crystal  symmetry  case  theory  remark  result
BiRuO4  Cmcm, orthorhombic  -  MGGAC  -  net magnetic moment μ 0.22 μ_B/atom
Ti3Zn2O  P4132  (001) surface, 10.1 Å film  GGA-PBEsol  -  work function φ 3.75 eV
yttrium hexaboride (YB6)  Pm-3m, cubic  Bi incorporated on the Y sublattice, 1-in-8 replacement  AM05  -  DOS within ~0.4 eV of EF 0.182 states/eV per atom
PtSSe  Pm  sheet, 1 layer  r2SCAN+SOC  -  CBM depth below vacuum 4.42 eV
CrGe2F6  P-1  sheet, 2 layers  HSE06  -  largest atomic spin magnetic moment 3.754 Bohr magnetons
ZrAuGa  F-43m  -  HSE06  -  hole effective mass (harmonic mean over directions) 0.543 m_0; Hill shear modulus 58.05 GPa; aggregate Young's modulus Y (VRH) 151.5 GPa; elastic tensor component C11 184.3 GPa; elastic tensor component C12 101.9 GPa; elastic tensor component C44 73.02 GPa
HgCdAg4Br8  Amm2, orthorhombic  -  LAK  doubtful: it includes the strain energy of another functional's geometry  ΔH_mix relative to Ag2HgBr4 (I-42m) and Ag2CdBr4 (I-42m) 0.020 meV atom⁻¹
NiAs-type CuSn  P63/mmc, hexagonal  Au incorporated on the Sn sublattice, 1-in-16 replacement  GGA-PBEsol  -  substitution energy 0.52 eV